Computed values

- CuZnTeI in No. 160: HSE06 computed direct gap Eg^dir 2.30 eV, theoretical density 5.52 g/cc, energy relative to the most stable decomposition products 11 meV atom⁻¹
- LiIr₂Be in No. 225: PBE current spin polarisation (positive for majority spin) 0.0 %
- LaGaH6 in R-3: r²SCANh computed direct gap Eg^dir 3.54 eV, theoretical density 4.63 g/cc
- beta-tin-type InSb in I-4m2: PBEsol logarithmic average phonon frequency ω_log 5.9 meV, London magnetic penetration depth of the defect-free crystal 35 nm, ξ0 (clean limit) 192 nm, relative width of the superconducting gap distribution on the Fermi surface 110 %, λ × mean-squared phonon energy 68 meV²
- Li2GeS3 in C2/m: r²SCAN volume per atom 17 Å³ per atom
- Ca₂As in No. 139: r²SCAN formation energy -1.1 eV atom⁻¹
- NbCoB₃ in No. 63: a learned potential, quasi-harmonic to first order, on a structure that the potential relaxed and DFT didn't αc (300 K, MLIP) 4.9 10⁻⁶/K
- CsAgF₆ in No. 166: r²SCAN+rVV10 theoretical density 4.24 g/cc, crystal binding energy relative to isolated atoms 2.71 eV atom⁻¹
- PtSi4As2 in Cm: r²SCAN+rVV10 volume per atom 18 Å³ per atom
- CrOsAs₄ in No. 10: r²SCAN, averaged at 300 K ⟨mh*⟩ 1.51 m_0
- BeSnB2O5 in P21/c, temperature: 300: r²SCAN largest principal value of the r2SCAN BTE lattice thermal conductivity tensor at 300 K 6.17 W m-1 K-1, lattice contribution to the thermal conductivity at 300 K (directional average, single isotope per element, r2SCAN + BTE) 3.96 W m-1 K-1, τ_4ph⁻¹/τ_tot⁻¹ for heat-carrying modes (r2SCAN-BTE, T = 300 K) 9 %, phonon mean free path at 50% cumulative lattice thermal conductivity at 300 K (BTE, r2SCAN) 9.4 nm
- SrPdPb in Pnma: r²SCAN magnetic moment 0.0 Bohr magnetons per atom
- inverse perovskite strontium lithium hydride in No. 221: r²SCAN+rVV10 magnetic moment 0.0 Bohr magnetons per atom
- NaAu in R-3m: PBEsol formation energy -0.3 eV atom⁻¹
- ScCuSi in No. 186: r²SCAN highest zone-centre vibrational wavenumber excluding the longitudinal-optical (LO) shift 339 cm-1, min. optical phonon freq. 136 cm-1, RMS phonon frequency 235 cm-1
- CaZn2AsP in P3m1: r²SCAN electron band mass 0.33 m_0
- KCrO2 in R-3m: r²SCAN+U largest site-resolved magnetic moment 2.47 μB, magnetization 0.00 T, ferromagnetic stabilization energy relative to the lowest competing magnetic order -3 meV per magnetic atom
- ScAlO₃ (scandium aluminate) in No. 194: r²SCAN magnetic moment 0.0 Bohr magnetons per atom
- NaNbWO6 in R3: r²SCAN (remark: without LO-TO splitting) top zone-centre optical mode 996 cm-1
- Mg2PdAg in Fm-3m, wavelength: 633, thickness: 10: PBEsol lowest plasma energy ħω_p over all polarisations 8.16 eV, ratio of the second-largest to the largest principal plasma energy 1, reflectance at 633 nm 82 %, −ε′/ε″ (633 nm) 2.68, lightness L* 82, color coordinate a* 16
- MgAl₂As₂Te₂ in No. 164: r²SCAN+rVV10 magnetic moment 0.0 Bohr magnetons per atom
- Ba₈HfSn₇O₂₄ in No. 123: r²SCAN theoretical density 7.31 g/cc, energy relative to the most stable decomposition products 1 meV atom⁻¹, crystal binding energy relative to isolated atoms 5.46 eV atom⁻¹
- LiScIrGe in F-43m: PBEsol magnetic moment 0.0 Bohr magnetons per atom
- Y₃Rh₂Si₃ in No. 63: r²SCAN+rVV10 volume per atom 19 Å³ per atom
- CaPt₂Al₂ in No. 129: r²SCAN+rVV10 magnetic moment 0.0 Bohr magnetons per atom
- Be(N₃)Br in No. 14: r²SCAN+rVV10 theoretical density 2.70 g/cc, crystal binding energy relative to isolated atoms 4.23 eV atom⁻¹
- KBS2 in R-3c: r²SCAN theoretical density 1.90 g/cc, energy relative to the most stable decomposition products -51 meV atom⁻¹, crystal binding energy relative to isolated atoms 4.26 eV atom⁻¹
- Ca₂(NO₃)(OH)₃ in No. 189: crystal optics for second-harmonic generation (r²SCAN's bands, shifted to HSE06's gap) short-wavelength phase-matching limit of the SHG output 268 nm, Δn at 1064 nm 0.085
- ScTe in P4/nmm: PBEsol logarithmic average phonon frequency ω_log 11.5 meV, London magnetic penetration depth of the defect-free crystal 64 nm, ξ0 (clean limit) 1314 nm, λ × mean-squared phonon energy 98 meV²
- Re₂TcB in No. 63: r²SCAN formation energy -0.3 eV atom⁻¹
- Pt₂GaAl₂ in No. 164: PBE computed band gap 0.0 eV
- ThCr2Si2-type SrCo₂Si₂: r²SCAN theoretical density 5.26 g/cc, energy relative to the most stable decomposition products -10 meV atom⁻¹, crystal binding energy relative to isolated atoms 4.57 eV atom⁻¹, density of states at the Fermi level 0.32 per eV per atom